crystal  space group  method  shear modulus [GPa]  Young's modulus [GPa]
orthorhombic IrS2TeY  Pnma  r2SCAN meta-GGA  40  104
tetragonal Cl5CuTe  P4/n  r2SCAN+U+rVV10  7  19
Hf7ZrO16  P1  r2SCAN+rVV10  120  306
Mn4GeSi3  P21  r2SCAN meta-GGA  99  248
Cs7TlNi8Cr12O48  R3  r2SCAN+U  37  92
tetragonal LaO2Sr  I41/amd  r2SCAN meta-GGA  62  157
Sc5S4Cl2  P-3m1  r2SCAN meta-GGA  22  54
tetragonal Ge5Ir5Ta3V2  I-4m2  r2SCAN meta-GGA  80  214